First-principles data

Task: estimate the r²SCAN+rVV10 result for an yttrium dodecaboride (110)/cubic carbon (100) junction, lattice match 3.
Answer: d$_{min}$ (film–substrate) 1.59 angstrom and interfacial dipole -0.663 eV

Q: What does r²SCAN+rVV10 give for a thallium (0001)/hexagonal boron nitride (0001) junction?
A: The d$_{min}$ (film–substrate) is 3.61 angstrom and the interfacial dipole is 0.461 eV.

Task: estimate the r²SCAN+rVV10 result for P63/mmc Tm(10-10) on Pa-3 PtP2(100).
Answer: d$_{min}$ (film–substrate) 2.64 angstrom and interfacial dipole -1.78 eV

Task: estimate the r²SCAN+rVV10 result for a Co$_2$MnSi (211)/magnesium bromide (0001) junction, lattice match 2.
Answer: d$_{min}$ (film–substrate) 3.07 angstrom and interfacial dipole 0.825 eV

Q: What does r²SCAN+rVV10 give for a rhombohedral lanthanum aluminate (01$\bar{1}$2)/Bi$_2$TeO$_5$ (100) junction?
A: The d$_{min}$ (film–substrate) is 2.11 angstrom.

Q: What does r²SCAN+rVV10 give for a LiPd (10$\bar{1}$1)/AlGaN$_2$ (010) [wurtzite (10-10)] junction?
A: The d$_{min}$ (film–substrate) is 1.95 angstrom and the interfacial dipole is -0.936 eV.

Q: What does r²SCAN+rVV10 give for P-3m1 Ti2O(0001) on F-43m AlSb(110), fit 3?
A: The d$_{min}$ (film–substrate) is 2.67 angstrom and the interfacial dipole is 0.492 eV.

Task: estimate the r²SCAN+rVV10 result for a ruthenium (0001)/strontium telluride (100) junction.
Answer: d$_{min}$ (film–substrate) 2.77 angstrom and interfacial dipole 2.30 eV

Q: What does r²SCAN+rVV10 give for a copper (100)/t-ZrO$_2$ (001) junction?
A: The d$_{min}$ (film–substrate) is 2.10 angstrom and the interfacial dipole is 0.325 eV.

Q: What does r²SCAN+rVV10 give for a lead (111)/hexagonal gallium nitride (10$\bar{1}$0) junction?
A: The d$_{min}$ (film–substrate) is 2.44 angstrom and the interfacial dipole is -0.723 eV.

Q: What does r²SCAN+rVV10 give for I4/mmm ZrAl3(001) on P4mm BaTiO3(100)?
A: The d$_{min}$ (film–substrate) is 1.89 angstrom and the interfacial dipole is -0.0734 eV.

Task: estimate the r²SCAN+rVV10 result for a gold (100)/CuNbO$_3$ (110) junction.
Answer: d$_{min}$ (film–substrate) 2.55 angstrom and interfacial dipole 0.169 eV

Q: What does r²SCAN+rVV10 give for a silver (100)/aluminum nitride (10$\bar{1}$0) junction?
A: The d$_{min}$ (film–substrate) is 2.26 angstrom and the interfacial dipole is -0.0707 eV.

Q: What does r²SCAN+rVV10 give for a NdMg$_2$ (111)/boron arsenide (111)A junction, lattice match 3?
A: The d$_{min}$ (film–substrate) is 2.54 angstrom and the interfacial dipole is -0.615 eV.

Q: What does r²SCAN+rVV10 give for a Cu$_3$Al (001)/magnesium chloride (0001) junction?
A: The d$_{min}$ (film–substrate) is 3.04 angstrom and the interfacial dipole is 0.586 eV.

Task: estimate the r²SCAN+rVV10 result for a NdPt$_2$ (100)/cubic cadmium sulfide (100) junction.
Answer: d$_{min}$ (film–substrate) 2.65 angstrom and interfacial dipole -1.20 eV

Q: What does r²SCAN+rVV10 give for an iron (110)/cubic carbon (110) junction?
A: The d$_{min}$ (film–substrate) is 2.05 angstrom.

Task: estimate the r²SCAN+rVV10 result for Im-3m Fe(110) on Pm-3m CsBr(110).
Answer: d$_{min}$ (film–substrate) 2.94 angstrom and interfacial dipole 2.65 eV

Task: estimate the r²SCAN+rVV10 result for I4/mcm TiSb2(110) on Fm-3m NaI(100), fit 2.
Answer: d$_{min}$ (film–substrate) 3.55 angstrom and interfacial dipole 0.0363 eV

Q: What does r²SCAN+rVV10 give for a hafnium (0001)/cubic zinc sulfide (110) junction?
A: The d$_{min}$ (film–substrate) is 2.45 angstrom and the interfacial dipole is 0.516 eV.

Q: What does r²SCAN+rVV10 give for a palladium (100)/aluminum antimonide (100) junction?
A: The d$_{min}$ (film–substrate) is 2.36 angstrom and the interfacial dipole is -0.0278 eV.

Task: estimate the r²SCAN+rVV10 result for a titanium hydride (101)/AlGaN$_2$ (100) [wurtzite (11-20)] junction, lattice match 4.
Answer: d$_{min}$ (film–substrate) 2.01 angstrom and interfacial dipole -0.291 eV

Task: estimate the r²SCAN+rVV10 result for a lanthanum monosulfide (100)/magnesium silicon arsenide (001) junction.
Answer: d$_{min}$ (film–substrate) 2.90 angstrom and interfacial dipole -3.29 eV

Task: estimate the r²SCAN+rVV10 result for a trinickel silicide (111)/gallium(II) sulfide (0001) junction.
Answer: d$_{min}$ (film–substrate) 2.25 angstrom and interfacial dipole 0.951 eV

Task: estimate the r²SCAN+rVV10 result for Fd-3m Ge(100) on Pm-3m SrZrO3(100).
Answer: d$_{min}$ (film–substrate) 1.94 angstrom and interfacial dipole 3.05 eV

Q: What does r²SCAN+rVV10 give for Pm-3m BaMoO3(100) on Fd-3m Ge(100)?
A: The d$_{min}$ (film–substrate) is 2.51 angstrom and the interfacial dipole is -1.69 eV.

Q: What does r²SCAN+rVV10 give for Pm-3m YZn(110) on F-43m BeS(110)?
A: The d$_{min}$ (film–substrate) is 2.70 angstrom and the interfacial dipole is -0.454 eV.

Task: estimate the r²SCAN+rVV10 result for an aluminum (111)/aluminum antimonide (111)B junction, lattice match 3.
Answer: d$_{min}$ (film–substrate) 2.63 angstrom and interfacial dipole -0.397 eV

Q: What does r²SCAN+rVV10 give for a silicon (111)/Al$_5$C$_3$N (0001) junction?
A: The d$_{min}$ (film–substrate) is 1.97 angstrom.

Q: What does r²SCAN+rVV10 give for a copper (111)/hexagonal boron nitride (0001) junction?
A: The d$_{min}$ (film–substrate) is 3.06 angstrom and the interfacial dipole is 1.25 eV.

Q: What does r²SCAN+rVV10 give for a Pd$_4$Se (100)/strontium fluoride (110) junction?
A: The d$_{min}$ (film–substrate) is 2.16 angstrom and the interfacial dipole is 1.64 eV.

Task: estimate the r²SCAN+rVV10 result for an yttrium sesquicarbide (110)/gallium arsenide (110) junction.
Answer: d$_{min}$ (film–substrate) 2.00 angstrom and interfacial dipole -1.37 eV